BEEF-vdW gives SnSi$_3$Ge$_3$C [#8] an energy of mixing from SnSi6C and SnGe6C in the Cm structure of 42.48 meV/atom.